First-principles data

When the adsorbed product of the step InMe3 → InMe2* + Me* on Ru(0001), with a quarter layer of O in hcp hollows (2×2) (coverage 0.99 per nm²) is calculated with r2SCAN on r2SCAN+rVV10 geometries (remark: the product may have lower forms), the WF after adsorption is 3.81 eV.

We ran r2SCAN on r2SCAN+rVV10 geometries on reacted Cl2 (split into 2 × Cl (on Pd)) on bare Pd(111) (coverage 0.95 per nm²) (remark: other products may be lower) and found that its WF after adsorption is 5.41 eV.